First-principles data

When a shorted MIM capacitor with a wurtzite Zn<sub>0.67</sub>Mg<sub>0.33</sub>O(0001) dielectric and Ta(110) electrodes (8 cation planes thick, ordered alloy with zigzag chains of the rarer cation, bcc Ta strained to fit the film, single domain) is calculated with r2SCAN+rVV10 (remark: not checked against measurements; an interface reacted; carriers spilled into the film in r2SCAN+rVV10, so barriers and fields reflect a pinned band edge, not the interface), the out-of-plane polarisation at the film centre normalised to the bulk value is 100 %.
We ran LC-ωPBE-D3(BJ)/SMD//B3LYP-D4 on the cleavage of the Ge–Ge bond in the Ge cluster model Ge(GeH<sub>3</sub>)(OH)<sub>2</sub>-GeH<sub>3</sub> by aqueous OH⁻ (4 further explicit waters, etchant at 1 mol/L, associative path) (remark: this method missed its lab check) and found that its free energy of the pre-reaction complex with respect to the isolated reactants at 25 °C is 5.1 kJ mol⁻¹, its relative Gibbs energy of TS1 (Ge-O bond forming and H transfer, 25 °C, separated reactants taken as zero) is 32.6 kJ mol⁻¹, its free energy of intermediate 1 (adduct) at 25 °C with respect to the separated reactants is 32.5 kJ mol⁻¹, its Gibbs free energy ΔG at 25 °C of the second transition state, in which the Ge–Ge bond breaks, referenced to infinitely separated reactants is 75.7 kJ mol⁻¹, its second-intermediate free energy referenced to the free reactants (bond broken, entering group bonded to the centre, 25 °C) is 64.3 kJ mol⁻¹ and its G<sub>rel</sub> of the 3rd TS (H transfer, T = 25 °C, zero at separated reactants) is 78.6 kJ mol⁻¹.
We ran r2SCAN on Ir diffusing by the vacancy mechanism in titanium aluminum carbide (Ti<sub>2</sub>AlC) (P6<sub>3</sub>/mmc) (on Al's site, paired with a vacancy of Al) (remark: not checked against measurements) and found that its vacancy–solute binding energy, positive for attraction is 0.35 eV.
When Bi<sub>i</sub> migration in tantalum nitride (Ta<sub>4</sub>N<sub>5</sub>) (I4/m) is calculated with optB86b-vdW on r2SCAN geometries (remark: not checked against measurements), the energy of the true interstitial relative to the lowest-energy configuration, in which it occupies a host site is 0.74 eV.
We ran r2SCAN on the (H<sub>i</sub>–V<sub>Zn</sub>) defect complex in zinc telluride (ZnTe) (charge -1, C3v symmetry, local vibrational mode: the highest of 2, mainly a stretch of Te-H) and found that its change in harmonic wavenumber upon deuteration at the defect's H site is -583.6 cm⁻¹ and its harmonic isotopic frequency ratio ω_H/ω<sub>D</sub> (D substituted for the H atom of the defect) is 1.408.
When free-standing wz-GaN(0001) (bulk space group P6_3mc, thickness of 7 cation layers) (2×2 cell, with 3 × (OH⁻ added on the positive face and H⁺ added on the negative face), doped with 1 Sc for Ga per 35 Å² cell, dopants in the outermost cation layer at the polarization's negative face) is calculated with r2SCAN on r2SCAN+rVV10 geometries (remark: not checked against measurements), the solution energy (taking up rock-salt ScN and giving off wurtzite GaN) is 1.236 eV per Sc.
We ran r2SCAN on Ti on Si's site next to interstitial H in 4H-SiC (P63mc) (on the quasi-cubic site of Si, net spin 1 μB at charge 0 and 0 μB at charge -1, in a metastable form at charge 0) (remark: one charge is never the lowest (negative U)) and found that its ΔQ (0/-1) is 0.96 amu^½ Å and its maximum ionic displacement between the 0 and -1 charge states is 0.10 Å.
When interstitial H near the interface of amorphous Al2O3 on β-Ga2O3(-201) (0.2 Å into the β-Ga2O3 from interface 1, bonded to 1 O at charge +1, bonded to 3 Al at charge -1) is calculated with HSE06 (remark: one site in one model; includes a wider rearrangement of the stack; not converged with the cell's size; this method missed its lab check), the Hubbard U of the defect level, U_eff, with q = 0 as the middle charge state is -3.05 eV.
When the reaction O-VO(OiPr)2* + H2O → O-VO(OH)(OiPr)* + iPrOH (co-reactant's ligand exchange; following O-H* + VO(OiPr)3 → O-VO(OiPr)2* + iPrOH; the grafted V is bonded to one O of the surface) on α-cristobalite SiO<sub>2</sub>(101) with 4.9 single Si-OH groups per nm² (1.63 nm² cell) is calculated with RPBE//r2SCAN+rVV10 (remark: r2SCAN+rVV10 missed its lab check on barriers; the reference surface relaxed to a lower form), the activation energy with respect to the adsorbed reactant is 1.13 eV, the transition-state energy relative to the separated reactants is 0.78 eV, the E<sub>a</sub>,rev (from adsorbed products) is 0.89 eV and the energetic span of the reaction path, desorption included (largest rise from any state to a later one) is 1.13 eV.
We ran r2SCAN on an O atom (bonded to 3 In; 3.65 Å from the defect) at an O vacancy holding one H (charge -1; as H on metal; the missing O was bonded to 3 In; nearest metals In at 1.7 Å, In at 2.0 Å, In at 2.3 Å, In at 2.9 Å and Zn at 3.4 Å) in amorphous In-Zn oxide (In:Zn = 5:1) (remark: not checked against measurements; a learned potential made the glass; the structure isn't a minimum in HSE06; it may ionize in a larger cell; metals trap two of the electrons, and in HSE06 such forms are almost never as stable as charge +1; without the cell's charged background, about 0.2 eV higher per unit of positive charge; with the core hole its sign may differ) and found that its initial-state chemical shift of the O 1s binding energy from its mean in the defect-free film is -0.68 eV and its O 1s binding energy shift without final-state effects, relative to the same atom in the absence of the defect is -0.18 eV.
We ran DD-r2SCAN on the (P<sub>Ge</sub>–C<sub>Ge</sub>) defect complex in Ge (net spin 1 μB at charge 0 and 0 μB at charge -1) (remark: the pair isn't bound at some charges) and found that its (0/−) charge transition level above the VBM is 0.56 eV and its (0/−) charge transition level below the CBM is 0.14 eV.
When Cl on O's site next to Mg on Ga's site in beta-Ga2O3 (C2/m) (in its lowest form at each charge) is calculated with DD-r2SCAN (remark: not checked against measurements), the P<sub>min</sub> (q = 0), lowest principal value of the elastic dipole tensor P<sub>ij</sub> (P > 0 for expansion) is 12.6 eV, the median of the three elastic dipole tensor eigenvalues for the defect with charge 0 (positive when the crystal tends to expand) is 14.3 eV and the P<sub>1</sub> in the 0 charge state (elastic dipole principal values ordered P<sub>1</sub> ≥ P<sub>2</sub> ≥ P<sub>3</sub>, positive for dilatation of the crystal) is 18.0 eV.